{"formula": "tetragonal MgMn₅O₈", "sg": "I4̄m2", "xc": "PBEsol", "remark": "not the ground state", "maximum site-projected spin moment [μ_B]": 4.286}